Calculated properties

formula	case	functional	remark	result
gaseous PMe2(OSiMe3)	name: dimethyl(trimethylsiloxy)phosphine	G0W0@ωB97X-D3(BJ)//ωB97X-D3(BJ)	not checked against measurements	binding energy of occupied level 15 (counted from the highest, with levels of like energy grouped) 22.2 eV; binding energy of occupied level 16 (counted from the highest, with levels of like energy grouped) 22.9 eV; binding energy of occupied level 17 (counted from the highest, with levels of like energy grouped) 23.6 eV; binding energy of occupied level 18 (counted from the highest, with levels of like energy grouped) 30.4 eV
gaseous AsCl2(OEt)	name: dichloro(ethoxy)arsine	G0W0@ωB97X-D3(BJ)//ωB97X-D3(BJ)	not checked against measurements	binding energy of occupied level 15 (counted from the highest, with levels of like energy grouped) 21.1 eV; binding energy of occupied level 16 (counted from the highest, with levels of like energy grouped) 24.6 eV; binding energy of occupied level 17 (counted from the highest, with levels of like energy grouped) 24.8 eV; binding energy of occupied level 18 (counted from the highest, with levels of like energy grouped) 26.0 eV; binding energy of occupied level 19 (counted from the highest, with levels of like energy grouped) 31.7 eV